| compound | space group | method | minimum Ca–neighbor distance d$_{min}$ [Å] |
|---|---|---|---|
| calcium carbide-II | #15 | r2SCAN | 2.571 |